DFT results

F2O4Pb2Se (C2/c, #15), (110) facet, 8.7 Å film by TM => calculated band gap 3.80 eV
MgPb2SSe2 (P3m1, #156) by HSE => calculated largest gap near EF 0.803 eV, calculated energy gap between occupied and unoccupied states 0.803 eV
MnO8SnSr4 (P4/mmm, #123) by DFT-LDA (remark: not the ground state) => N(E) within ~0.4 eV of EF 0.216 states/eV per atom, spin polarization near the Fermi level 85.45 %, highest spin magnetic moment among all atomic sites 2.630 Bohr magnetons
Ge3La2O2Sc4 (I4/mmm, #139), (101) facet, 4.2 Å film by GGA-PBEsol => N(E) within ~0.2 eV of EF 0.931 states/eV per atom